With HSE06, we obtain for interstitial Ti in 4H-SiC (P63mc) (4H polytype, charge 0, spin 1, about Cs symmetry, nucleus: C with 4 Si at 1.83 to 1.98 Å and 1 Ti at 2.13 Å, 2.13 Å from the atom with the most spin) (remark: the ground state is unsure) a ¹³C hyperfine tensor eigenvalue with the smallest absolute value of -0.85 MHz, a ¹³C hyperfine tensor eigenvalue with the second-largest absolute value of -2.73 MHz, a largest-magnitude principal value of the ¹³C hyperfine tensor of -7.47 MHz and a part of the ¹³C hyperfine constant a_iso due to core-electron spin polarization of -4.85 MHz.
With HSE06, we obtain for C_i in C (No. 227) (charge -1, spin 1/2, about C2v symmetry, nucleus: C with 4 C at 1.41 to 1.58 Å, 1.41 Å from the atom with the most spin, mean of 2 alike) a ¹³C hyperfine tensor eigenvalue with the smallest absolute value of -23.1 MHz, a ¹³C hyperfine tensor eigenvalue with the second-largest absolute value of -24.2 MHz, a largest-magnitude principal value of the ¹³C hyperfine tensor of -27.4 MHz and a part of the ¹³C hyperfine constant a_iso due to core-electron spin polarization of 3.60 MHz.
Calculations on the B_Si-C_Si complex in α-quartz SiO2 (No. 154) (charge 0, spin 1/2, about C1 symmetry, nucleus: C with 3 O at 1.20 to 1.34 Å, part of the defect, 2.6 Å from the atom with the most spin) with HSE06 yield a ¹³C hyperfine tensor eigenvalue with the smallest absolute value of -1.13 MHz, a ¹³C hyperfine tensor eigenvalue with the second-largest absolute value of -1.16 MHz, a largest-magnitude principal value of the ¹³C hyperfine tensor of 1.76 MHz and a part of the ¹³C hyperfine constant a_iso due to core-electron spin polarization of 0.02 MHz.
With HSE06, we obtain for the C_Si-Zn_Si complex in Si (charge 0, spin 1, about C3v symmetry, nucleus: C with 3 Si at 1.95 Å and 1 Zn at 2.08 Å, part of the defect, 4.04 Å from the atom with the most spin) a ¹³C hyperfine tensor eigenvalue with the smallest absolute value of -3.06 MHz, a ¹³C hyperfine tensor eigenvalue with the second-largest absolute value of -3.06 MHz, a largest-magnitude principal value of the ¹³C hyperfine tensor of -5.31 MHz and a part of the ¹³C hyperfine constant a_iso due to core-electron spin polarization of -0.77 MHz.